Q: What does DFT-r2SCAN give for a (110)-oriented surface of cubic BaSrPt intermetallic (space group F-43m) (slab thickness = 21.0 Å)?
A: The surface formation energy is 0.48 J m-2.

Task: estimate the optPBE-vdW result for a (110)-oriented surface of cubic ZrAu2Al intermetallic (space group Fm-3m) (slab thickness = 7.0 Å).
Answer: calculated bandgap 0.00 eV

Q: What does DFT-PBEsol give for tetragonal Y2CoNi3Si3Ge (space group P-4m2)?
A: The magnetic moment is 0.03 μ_B/atom.

Q: What does DFT-PBEsol give for substitutional manganese on the chromium site (Mn_{Cr}) in orthorhombic CrPt5 intermetallic (space group Amm2) (1 in every 6 substituted)?
A: The unit-cell edge length a is 4.538 angstrom, the lattice parameter b is 8.203 angstrom, the unit-cell parameter c is 4.736 angstrom, the mean dopant–neighbour distance over the 12 closest atoms is 2.755 angstrom and the relative change in volume per atom is 0.130 %.

Task: estimate the WC result for a neutral native vanadium interstitial in rhombohedral Mg2VIn3S8 (magnesium vanadium indium sulfide) (space group R-3m) (28-atom supercell, referenced to the pure elements) (remark: doubtful: it includes the strain energy of another functional's geometry).
Answer: E_form 0.61 eV

Q: What does DFT-r2SCAN give for a neutral missing phosphorus atom (v_{P}) (site 1 of 4) in monoclinic InGa3P3As (space group Cm) (supercell of 32 atoms)?
A: The average displacement of first-nearest-neighbor atoms away from the defect site is -0.135 angstrom and the largest displacement magnitude among host-lattice atoms is 0.446 angstrom.

Task: estimate the TASK result for substitutional palladium on the aluminum site (Pd_{Al}) in orthorhombic MgAl2O4 (magnesium aluminium oxide) (space group Cmcm) (1 in every 12 substituted).
Answer: net spin magnetic moment per cell 0.997 Bohr magnetons and largest local magnetic moment (spin contribution) 0.613 Bohr magnetons

Task: estimate the DFT-r2SCAN result for a neutral missing manganese atom (v_{Mn}) in orthorhombic TiMnO4 (titanium manganese oxide) (space group Cccm) (supercell of 36 atoms).
Answer: net spin magnetic moment per cell 11 Bohr magnetons and largest local magnetic moment (spin contribution) 2.564 Bohr magnetons

Task: estimate the MACE-MPA-0 (machine-learned potential) result for cubic Zr4CoNi3Bi4 intermetallic (space group P-43m).
Answer: E_f -0.37 eV atom⁻¹

Task: estimate the rMS-RPBEl result for triclinic Ag3Hg2In3Te6Se2 (space group P1) (remark: doubtful: it includes the strain energy of another functional's geometry).
Answer: formation energy referenced to the P-4 phases of Ag3Hg2In3Te8 and Ag3Hg2In3Se8 7.996 meV/atom

Task: estimate the DFT-r2SCAN result for a neutral missing gallium atom (v_{Ga}) in trigonal GaAlNP (space group P3m1) (36-atom supercell, referenced to the pure elements).
Answer: E_form 3.43 eV

Q: What does TM give for tetragonal La2Rh3AlSi4 (lanthanum rhodium aluminum silicide) (space group P-4m2)?
A: The electronic density of states near the Fermi level (within about 0.4 eV) is 0.573 states/eV per atom.

Task: estimate the DFT-r2SCAN result for monoclinic LuScH2O2Se2 (space group Pm).
Answer: atomic volume 15.2 A^3/atom

Q: What does DFT-HSE06 give for neutral magnesium on the calcium site (Mg_{Ca}) (4-fold site) in tetragonal Ca4MgAg intermetallic (space group P4/mmm) (supercell of 24 atoms)?
A: The electronic density of states near the Fermi level (within about 0.4 eV) is 0.715 states/eV per atom.

Task: estimate the r2SCAN+D3(BJ) result for a free-standing 2D crystal of tetragonal bismuth(III) oxybromide (3 monolayers).
Answer: ionisation energy 7.42 eV
As measured, BiOBr (P4/nmm) has an ionisation energy of 5.94 eV (as-prepared powder, UPS).

Task: estimate the BLYP result for PdAu2In (space group I-4m2).
Answer: electronic density of states near the Fermi level (within about 0.4 eV) 0.340 states/eV per atom